Simulation summary

* Sc2Nb2C3 (C2/m): r²SCAN Sc 3d orbital occupancy per atom 1.8, Nb 4d orbital occupancy per atom 3.9, C 2p orbital occupancy per atom 3.3, barycentre of the filled part of the C 2p band referenced to the Fermi energy -3.16 eV